Crystal  Case  Theory  Remark  ΔSBH for electrons (positive = increase in effective work function) [eV]
Ti vacancy in a stack of monoclinic HfO2(001) between TiN(111) electrodes  in the electrode's outer plane at interface 1, at a site bonded to 1 Hf + 3 N + 1 O, 6.3×10¹³ per cm²  LAK  one site in one model; the defect moves or rebonds away from this site; only its sign was checked against measurements  0.26